DFT results

ordered K$_{3}$Ta$_{1.5}$Nb$_{1.5}$O$_{12}$B$_{2}$ (space group P$\bar{6}$2m); HSE06, on the structure from r2SCAN; optical dielectric constant ε$_{∞}$ calculated with HSE06: 3.79
VMnCo4Ge2 (space group P4/mmm); r²SCAN; net magnetization: 1.00 μB/atom
AlMoP (space group I4mm); r²SCAN; formation energy: -0.52 eV per atom
CdAg$_{2}$SiTeS$_{3}$ (space group Cm); r²SCAN; formation energy: -0.46 eV per atom
MgSb$_{2}$O$_{4}$ (space group P4$_{2}$/mbc), temperature: 300, mass of: Mg, mass: 65.4; Boltzmann equation in r2SCAN, with Mg's mass set to 65.4; r2SCAN Boltzmann-transport lattice thermal conductivity κ$_{lat}$ at room temperature, averaged over x, y and z, with the mass of one element artificially changed: 4.08 W/(m·K); largest eigenvalue of κ$_{lat}$ (r2SCAN, phonon BTE, T = 300 K, one element's mass altered): 5.43 W/(m·K); lowest directional κ$_{L}$ at room temperature (r2SCAN, phonon BTE, mass of one element altered): 3.40 W/(m·K); r2SCAN-BTE phonon thermal conductivity anisotropy factor (highest/lowest direction) at room temperature after changing the atomic mass of one element: 1.60; κ$_{lat}$ (avg., isotopically pure, 300 K, r2SCAN-BTE, mass of one element modified): 4.13 W/(m·K); r²SCAN BTE mode-averaged phonon linewidth normalized by frequency at room temperature with mass substitution on one element: 1.79 %
anticotunnite lithia; r²SCAN; density ρ: 2.19 g/cm3; energy relative to competing phases: 89 meV per atom; E$_{coh}$ per atom: 3.89 eV per atom [lab value: Li2O (CaF2 type, Fm-3m): density = 2.013 g/cm³; Li2O (Fm-3m): cohesive energy = 1168 kJ/mol (atomization energy of the solid, per formula unit)]
LaFe4P12 (space group Im-3); r²SCAN; density ρ: 5.13 g/cm3; energy relative to competing phases: -2 meV per atom; E$_{coh}$ per atom: 4.28 eV per atom; N(E$_{F}$): 0.41 per eV per atom [lab value: density = 5.08 g/cm³ (X-ray density, X-ray diffraction)]
VMo3O11F (space group Pc); r²SCAN; bulk elastic modulus: 37 GPa
Rb5O (space group P4/mbm); phonons alone in PBEsol, at 300 K; 300 K mean free path of conduction electrons: 23.8 nm
BeB$_{2}$ (beryllium diboride) (space group F$\bar{4}$3m); HSE; atomic volume: 6.6 Å^3/atom
Pt$_{9}$TaSc$_{2}$ (space group P4/mmm); the Boltzmann equation for a metal (on r2SCAN's electron-phonon coupling, with PBEsol's spin-orbit correction); electron mean free path λ at room temperature (r2SCAN, with any SOC correction): 18.8 nm; ρ$_{ph}$(300 K): 20.47 micro-ohm cm; ρ(300 K) for 8 nm × 8 nm wire (r2SCAN, SOC-corrected where applicable): 34.4 micro-ohm cm; τ$_{Drude}$ (300 K, r2SCAN, SOC-corrected where applicable): 33.4 fs; ratio of worst-direction to best-direction resistivity in r2SCAN, after any SOC correction: 1.63; ρ$_{ph}$(300 K) along the best-conducting direction (r2SCAN, SOC-corrected where applicable): 17.84 micro-ohm cm
TcZr$_{8}$ (space group C2/m), (1 0 0) slab; r²SCAN; vacuum work function: 3.33 eV
LiYBi2 (space group P4/nmm); r²SCAN; rigidity modulus: 26 GPa; Young's modulus (Y): 66 GPa
Ni$_{4}$LaKP$_{4}$ (space group P4/nmm); r²SCAN; net magnetization: 0.00 μB/atom
Ta$_{6}$GeSb (space group Pm$\bar{3}$); r²SCAN; rigidity modulus: 78 GPa; Young's modulus (Y): 208 GPa
Bi3Fe2GaO9 (space group Cc); r2SCAN+U; net magnetization: 0.00 μB/atom
CuHgGe2O6 (space group Pbca), temperature: 300; Boltzmann equation in PET-OMat, on a structure that the potential relaxed and DFT didn't; proportion of lattice thermal conductivity due to interband phonon tunnelling at room temperature (Boltzmann transport, machine-learned interatomic potential): 45.55 %; four-phonon scattering fraction for heat-carrying phonons at room temperature (BTE, MLIP): 10.4 %; phonon mean free path at 50% cumulative lattice thermal conductivity at room temperature (BTE, machine-learning potential): 5.1 nm; lattice thermal conductivity κ$_{a}$ at room temperature (Boltzmann transport, ML potential): 0.89 W/(m·K); phononic thermal conductivity κ$_{ph}$ parallel to the crystallographic b axis at room temperature from the BTE with a machine learning potential (MLP): 0.99 W/(m·K); lattice thermal conductivity along the c axis at room temperature (BTE, MLIP): 1.25 W/(m·K)
AlC2P (space group P-4m2), temperature: 300, grain: 20; Boltzmann equation in r2SCAN; direction-averaged lattice contribution to the thermal conductivity at room temperature from Boltzmann transport theory at the r2SCAN level: 279.39 W/(m·K); lattice thermal conductivity along the least conductive direction at room temperature (BTE, r2SCAN): 241.96 W/(m·K); anisotropy factor κ$_{lat}$(max)/κ$_{lat}$(min) at room temperature from the BTE with the r2SCAN meta-GGA: 1.23; ⟨Γ/ω⟩ (phonon BTE, r2SCAN, 300 K): 0.20 %; off-diagonal fraction κ$_{OD}$/κ$_{L}$ at room temperature (BTE, r2SCAN): 0.00 %; mean phonon thermal conductivity κ$_{ph}$ at room temperature and 20 nm grain size calculated with the r2SCAN functional: 30.4 W/(m·K)
K2Ag2Au (space group Immm); r2SCAN+rVV10; net magnetization: 0.00 μB/atom
Ga$_{2}$ZnKP$_{3}$ (space group Ama2); r²SCAN; atomic volume: 22.1 Å^3/atom
La2Sn2O7 (space group Fd-3m), carriers: holes; HSE; HSE06 hole effective mass along the lightest direction: 2.12 m₀; largest principal hole effective mass (HSE06): 2.12 m₀; HSE06 hole DOS mass: 2.73 m₀; assured valence-band density of states effective mass at the HSE06 level: 2.73 m₀; hole Fermi surface complexity factor (HSE06): 1.5; assured hole complexity factor calculated with the HSE06 hybrid functional: 1.5
Zn$_{3}$Li$_{2}$Ge$_{3}$P$_{4}$S$_{4}$ (space group P$\bar{4}$), temperature: 300; r²SCAN; lattice thermal conductivity along the most conductive direction at room temperature (BTE, r2SCAN): 18.26 W/(m·K); Tr(κ$_{L}$)/3 of the isotopically pure material at room temperature (BTE, r2SCAN functional): 14.86 W/(m·K); four-phonon contribution to the total scattering rate of heat-carrying phonons at room temperature (BTE, r2SCAN): 9.0 %; phonon MFP at 50% of cumulative κ$_{L}$ at room temperature from the Boltzmann transport equation with r2SCAN: 169.3 nm; lattice contribution to the thermal conductivity along a at room temperature (Boltzmann transport, r2SCAN functional): 18.26 W/(m·K); κ$_{ph}$(300 K) parallel to b from the Peierls–Boltzmann equation at the r²SCAN level: 18.26 W/(m·K)
ZnCaSbBr (space group P$\bar{3}$m1); r²SCAN; net magnetization: 0.00 μB/atom
AuCdCsTe$_{2}$ (space group Cccm); r2SCANh; optical permittivity ε$_{opt}$: 5.42; minimum optical phonon frequency at q = 0: 21 cm^-1; highest zone-centre phonon wavenumber with the longitudinal-optical (LO) correction: 196 cm^-1